1. tetragonal Al$_{3}$PAs$_{2}$ in I4/mmm, tetragonal: TM density of states within about 0.2 eV of the Fermi level 0.369 states/eV per atom